Simulation summary

Compound  Symmetry  Case  Method  Result
NaScGe2O6  Pmc21  no spin  r²SCAN  calculated E_g^dir 3.72 eV
TiNiAl  P4122  -  r²SCAN  net spin moment 0.36 μ_B/atom
ScZrCoZn  F-43m, #216  -  PBE  V/N 17.2 Å^3/atom
potassium magnesium phosphate  I-4, #82  -  DD-r2SCANH  smallest vertical gap relative to the band gap E_g, both from DD-r2SCANH 0.00 eV
CsAlH2  Cmcm, #63  -  r²SCAN  net spin moment 0.00 μ_B/atom
OsRhGeP7  P1, #1  -  r²SCAN  calculated bandgap energy 0.44 eV
V3Re5B4  P1, #1  -  r²SCAN  ΔE_f -0.52 eV atom⁻¹
ZnAu2RhO4  P2/m, #10  compare: mixture  LDA against the same mixture  LDA decomposition energy (compound minus competing-phase mixture) 22 meV atom⁻¹